First-principles data

Crystal, Space group, Case, Method, Remark, Result
tetragonal Cu₂SiSe₄(101) slab, No. 121, 9.5 Å film, vdW-DF3-opt1, -, density of states within about 0.2 eV of the Fermi energy 0.746 states/eV per atom
TaMoN2, P-6m2, "(11-20) surface, 7.2 Å film", DFT (r2SCAN), -, density of states within about 0.2 eV of the Fermi energy 0.531 states/eV per atom
trigonal Zn₂InSb₂(112̄0) slab, No. 164, 8.6 Å film, r2SCAN+SOC, -, density of states within about 0.2 eV of the Fermi energy 0.367 states/eV per atom
CsVS2, C2/c, "(100) surface, 10.2 Å film", DFT (LDA), -, density of states within about 0.2 eV of the Fermi energy 0.562 states/eV per atom; largest on-site spin moment 0.564 μB
Y4Zn3Sn, R-3m, "(10-10) surface, 4.4 Å film", WC, -, density of states within about 0.2 eV of the Fermi energy 0.944 states/eV per atom
tetragonal Sc₄CoCu₃, No. 123, -, hybrid DFT (HSE06), -, density of states within about 0.2 eV of the Fermi energy 0.500 states/eV per atom; spin polarisation in the vicinity of the Fermi level 9.02 %; largest on-site spin moment 1.556 μB
tetragonal TaCuZn₂(110) slab, No. 99, 7.9 Å film, rev-vdW-DF2, -, density of states within about 0.2 eV of the Fermi energy 0.572 states/eV per atom
Mg3IrCu2, P-3m1, "(10-10) surface, 11.4 Å film", hybrid DFT (HSE06), -, density of states within about 0.2 eV of the Fermi energy 0.289 states/eV per atom
L21 TiCo₂Sn(110) slab, -, 6.4 Å film, DFT (LDA), -, density of states within about 0.2 eV of the Fermi energy 0.718 states/eV per atom; largest on-site spin moment 0.002 μB
tetragonal ThAsS(101) slab, No. 129, 10.7 Å film, SG4, doubtful, density of states within about 0.2 eV of the Fermi energy 0.283 states/eV per atom
V2Ni3, Cmcm, "(110) surface, 8.3 Å film", r2SCAN+rVV10, -, density of states within about 0.2 eV of the Fermi energy 0.764 states/eV per atom; spin polarisation in the vicinity of the Fermi level 28.74 %; largest on-site spin moment 1.397 μB
tetragonal platinum silicide (PtSi), No. 140, "(110) surface plane, 11.6 Å film", r2SCAN+SOC, -, density of states within about 0.2 eV of the Fermi energy 0.220 states/eV per atom
hexagonal Sc₃IrGa₅(101̄0) slab, No. 189, 22.8 Å film, DFT (r2SCAN), -, density of states within about 0.2 eV of the Fermi energy 0.433 states/eV per atom
rhodium (Rh), -, "slab model of the (0001) surface, about 13 Å thick, with Ni for the outermost Rh", EV93, -, density of states within about 0.2 eV of the Fermi energy 1.672 states/eV per atom; spin polarisation in the vicinity of the Fermi level -17.68 %; largest on-site spin moment 0.854 μB
rhombohedral Hf₂PSe₂, No. 166, "2D sheet, 2 layers", rVV10, -, density of states within about 0.2 eV of the Fermi energy 0.322 states/eV per atom
tetragonal ordered Sr₀.₅Ca₀.₅Si₂, No. 119, -, v2-sregTM, -, density of states within about 0.2 eV of the Fermi energy 0.271 states/eV per atom
cubic RuFeAl₂(110) slab, No. 225, 4.1 Å film, DFT (PBEsol), -, density of states within about 0.2 eV of the Fermi energy 1.147 states/eV per atom; spin polarisation in the vicinity of the Fermi level -55.02 %; largest on-site spin moment 2.404 μB
Fe2Pt2Pd5, C2/m, -, HISS, -, density of states within about 0.2 eV of the Fermi energy 0.368 states/eV per atom; spin polarisation in the vicinity of the Fermi level -45.75 %; largest on-site spin moment 3.772 μB
TiAlN, I-4m2, "(100) surface, 8.3 Å film", HSEsol, -, density of states within about 0.2 eV of the Fermi energy 0.360 states/eV per atom
hexagonal Pd₃In(0001) slab, No. 194, 11.3 Å film, DFT (PBEsol), doubtful, density of states within about 0.2 eV of the Fermi energy 0.798 states/eV per atom
tetragonal CrAl₄(100) slab, No. 87, 9.7 Å film, hybrid DFT (HSE06), -, density of states within about 0.2 eV of the Fermi energy 0.251 states/eV per atom; spin polarisation in the vicinity of the Fermi level -45.98 %; largest on-site spin moment 3.467 μB
orthorhombic TaRh₂(010) slab, No. 65, 11.9 Å film, optB88-vdW, -, density of states within about 0.2 eV of the Fermi energy 0.619 states/eV per atom
hexagonal La₃AgAl₃Ge₂, No. 189, -, HSE03, -, density of states within about 0.2 eV of the Fermi energy 0.406 states/eV per atom
hexagonal Zr₃PdAu₂Zn₃(101̄0) slab, No. 189, 19.3 Å film, DFT (PBEsol), -, density of states within about 0.2 eV of the Fermi energy 0.802 states/eV per atom